{"formula": "SrLaPt2", "sg": "Amm2", "xc": "DFT-r2SCAN", "elastic shear modulus [GPa]": 25.6, "Young's modulus (Y) [GPa]": 68.4, "Poisson's ratio": 0.33, "D_calc [g/cc]": 9.97, "K [GPa]": 68.3, "universal anisotropy index (5G_V/GR + KV/KR − 6)": 0.41}
{"formula": "PtMoZr2", "sg": "P4/mmm", "xc": "DFT-r2SCAN", "stiffness coefficient c11 [GPa]": 268, "stiffness coefficient c12 [GPa]": 138, "stiffness coefficient c13 [GPa]": 111, "stiffness coefficient c33 [GPa]": 276, "stiffness coefficient c44 [GPa]": 37.0, "stiffness coefficient c66 [GPa]": 46.1}
{"formula": "TiMnCl6", "sg": "P-31m", "xc": "r²SCAN+U+rVV10", "me* along c [m_e]": 4.2}
{"formula": "VCrO4", "sg": "C2/m", "xc": "r²SCAN+U shifted to the HSE06 gap", "calculated absorption threshold measured from the band-gap energy [eV]": 0.27, "direct absorption onset at α = 10 μm⁻¹ [eV]": 2.93, "α_direct at λ = 589 nm [per μm]": 0.00, "ideal solar cell efficiency η (thickness L = 0.5 μm, direct absorption) [%]": 8.7}
{"formula": "layered double perovskite Co2LaBaO6", "xc": "DFT-HSE06", "maximum absolute site-projected moment within Co spheres [μ_B]": 2.82}
{"formula": "Zn2Al7", "sg": "P-31m", "xc": "DFT-r2SCAN", "imaginary part of the interband dielectric function at 3 eV": 7.8, "imaginary part of the interband dielectric function at 5 eV": 1.4}
{"formula": "LaAgGa", "sg": "P-6m2", "xc": "DFT-r2SCAN", "unscreened intraband plasma energy [eV]": 2.64, "lowest principal unscreened plasma frequency [eV]": 2.48, "lowest volume plasmon energy Ep [eV]": 12.08, "Q_LSP (−ε′/ε″) at 633 nm": 0.20, "solar-weighted absorptance of an optically thick sample [%]": 43, "daylight transmittance of a 10 nm film [%]": 25}
{"formula": "SnZn2As3", "sg": "Cc", "xc": "r²SCAN+rVV10", "calculated band gap including spin-orbit coupling [eV]": 0.00}
{"formula": "HfInLiCl6", "sg": "P-31c", "xc": "r²SCAN+rVV10", "formation enthalpy [eV per atom]": -1.91}
{"formula": "Pb4SeCl6", "sg": "Cm", "xc": "r²SCAN+rVV10", "average Bader volume of Pb [Å3]": 24.0, "average Bader volume of Se [Å3]": 32.9, "average Bader volume of Cl [Å3]": 27.4}
{"formula": "Y4AsS3", "sg": "I4/mmm", "xc": "DFT-r2SCAN", "formation enthalpy [eV per atom]": -2.17}
{"formula": "Sn3Te2Se", "sg": "C2/c", "xc": "r²SCAN+rVV10", "stiffness coefficient c11 [GPa]": 87.6, "stiffness coefficient c12 [GPa]": 21.9, "stiffness coefficient c13 [GPa]": 35.6, "stiffness coefficient c22 [GPa]": 84.3, "stiffness coefficient c23 [GPa]": 36.9, "stiffness coefficient c33 [GPa]": 72.8}